amorphous Ga-Zn oxide (Ga:Zn = 2:1), Ga atom (bonded to 4 O at 1.80 to 1.88 Å), defect-free, quenched sample 8 by r2SCAN with semicore states (remark: such values missed their lab check; a learned potential made the glass) → C_Q(⁷¹Ga) -20.4 MHz
amorphous Ga-Zn-O with Ga:Zn = 5:1, Ga atom (bonded to 5 O at 1.82 to 2.31 Å), defect-free quenched configuration #4 by LAK on r2SCAN geometries (remark: such values missed their lab check; a learned potential made the glass) → C_Q(⁷¹Ga) 23.8 MHz
a-InGaZnO (In:Ga:Zn = 2:3:1), Ga atom (neighbours O at 1.83, 1.85 and 1.96 Å; H at 1.59 Å; nearest metal Ga at 2.86 Å; 1.59 Å from the defect) at an O vacancy holding two H (charge +2; as one H on metal and a hydroxyl; the missing O was bonded to 1 In and 2 Ga; nearest metals Ga at 1.8 Å, In at 2.2 Å, Ga at 2.5 Å, Ga at 3.4 Å and Ga at 3.8 Å) by r2SCAN meta-GGA (remark: such values missed their lab check; a learned potential made the glass; the sign means little, as η is near 1) → C_Q(⁷¹Ga) -23.8 MHz, asymmetry parameter η of the electric field gradient tensor 0.96
amorphous In-Ga-O with In:Ga = 1:5, Ga atom (bonded to 4 O; 3.30 Å from the defect) at an O vacancy (charge 0; the missing O was bonded to 1 In and 2 Ga; nearest metals Ga at 1.3 Å, Ga at 1.8 Å, In at 2.4 Å, Ga at 3.3 Å and Ga at 3.6 Å) by LAK on r2SCAN geometries (remark: such values missed their lab check; a learned potential made the glass) → C_Q(⁷¹Ga) -19.6 MHz